[r2SCAN] CrN₄NbW₂ [P3m1, No. 156]: density of states within about 0.4 eV of the Fermi energy = 0.467 states/eV per atom
[PBEsol] NbO₈V₃ [Pmm2, No. 25]: density of states within about 0.4 eV of the Fermi energy = 0.346 states/eV per atom, spin polarisation in the vicinity of the Fermi level = 66.77 %, maximum spin magnetic moment on a single atom = 0.984 μ_B
[PBEsol] IrRu₃ [P-3m1, No. 164], substitutional iron on the iridium site (Fe_{Ir}), x_Fe = 12.5%: density of states within about 0.4 eV of the Fermi energy = 0.860 states/eV per atom, spin polarisation in the vicinity of the Fermi level = 2.53 %, total spin magnetic moment of the cell = 2.303 μ_B, maximum spin magnetic moment on a single atom = 2.233 μ_B
[PBEsol] nickel diselenide [Pa-3, No. 205], substitutional sulfur on the selenium site (S_{Se}), sublattice concentration 1/16: density of states within about 0.4 eV of the Fermi energy = 0.595 states/eV per atom